DFT results

compound  symmetry  case  functional  lowest optical phonon at the zone centre (negative if imaginary) [cm⁻¹]
Fe2CoPtNi2  P4mm  (110) plane strained biaxially by -0.8%  PBEsol  79.94
MgRhPdGa  F-43m  -  HSE12s  154.2
PbGe8Si3  P3m1  pressure: 2 GPa  r²SCAN  32.68
Ta8CuRuRh2  I4/mmm  -  PET-MAD-S 1.6 (machine-learned potential)  -76.17